DFT results

## ScGaAl2N4 (scandium gallium aluminum nitride) [P3m1, no. 156], +1% strain along the [0001] axis, no transverse cell relaxation
PET-OMat-S (machine-learned potential) results
energy difference ΔE with respect to the unstrained lattice: 1.050 meV per atom
uniaxial normal stress (compression negative): 2.857 GPa

## Ti4Pt4Pb3Si (titanium platinum lead silicide) [Pmm2, no. 25]
r²SCAN results
orientationally averaged effective hole mass (harmonic average): 0.661 m0

## Cd3ZnSe2Te2 [Amm2, no. 38]
GGA-PBEsol results
orientationally averaged effective hole mass (harmonic average): 0.126 m0
arithmetic mean of the Voigt and Reuss shear moduli: 16.44 GPa
isotropic Young's modulus in the Voigt–Reuss–Hill (VRH) scheme: 44.26 GPa
Poisson's ratio from the Hill-averaged bulk and shear moduli: 0.346
aggregate compressional wave velocity V_P: 3.487 km/s

## VPd intermetallic [Pmma, no. 51], +1.5% strain along the [100] axis, no transverse cell relaxation
HSE12 results
lowest Γ-point phonon frequency excluding acoustic modes (imaginary reported as negative): -351.2 cm⁻¹

## paramontroseite VO2 [Pnma, no. 62], biaxial ε_∥ = +2.4%, (010) plane
HSE12s results
remark: doubtful
calculated electronic band gap: 1.90 eV
lab value: unstrained VO2 (P21/c): band gap 0.6 eV (298 K)

## Hf2SiPTe2 [P-4m2, no. 115]
r2SCAN+D3(BJ) results
density of electronic states g(E) within roughly 0.4 eV on either side of the Fermi level: 0.216 states/eV per atom
maximum zone-centre phonon frequency ω_max of the modelled cell: 383.1 cm⁻¹

## ZrOSe [P4/nmm], on the lattice of ZrOS
SOGGA11-X results
calculated electronic band gap: 2.66 eV

## SrGaAlTe4 (strontium gallium aluminum telluride) [P4/nbm, no. 125]
GGA-PBEsol results
orientationally averaged effective hole mass (harmonic average): 0.231 m0
arithmetic mean of the Voigt and Reuss shear moduli: 17.03 GPa
isotropic Young's modulus in the Voigt–Reuss–Hill (VRH) scheme: 42.36 GPa
stiffness matrix element C11: 41.97 GPa
stiffness matrix element C12: 18.60 GPa

## Ba4SbCl5 [Immm, no. 71]
GGA-PBEsol results
bulk modulus K: 27 GPa

## ScGaAlN3 (scandium gallium aluminum nitride) [Imm2, no. 44]
r²SCAN results
cell parameter a: 3.004 Å
lattice parameter b: 4.352 Å
c lattice constant: 8.984 Å
mass density: 5.194 g/cm3
average nearest-neighbor distance ⟨d_NN⟩: 2.069 Å
minimum first-shell distance around N: 2.029 Å

## PtAgCu2 intermetallic [P2/m, no. 10]
BLYP results
formation enthalpy: -0.03 eV/atom

## Y2AgGe [Amm2]
GGA-PBEsol results
remark: without LO-TO splitting
highest optical phonon frequency at Γ: 189 cm⁻¹